{"formula": "am-SiO2 with a surface concentration of 4.1 Si-CH3 moieties per nm²", "case": "Cl atom (bonded to Si of the surface) of reacted atomic Cl (bonded to the surface, from which CH3 came loose), adsorbed at an areal density of 0.69/nm²", "xc": "PBEsol ΔSCF on r2SCAN+rVV10 geometries", "remark": "its lab check passed, but had no case like this; one small patch, and a learned potential made the glass; other products may be lower", "core-level Cl 2p3/2 binding energy (from the vacuum level of the adsorbate-free surface, calibrated to one measured line) [eV]": 204.93}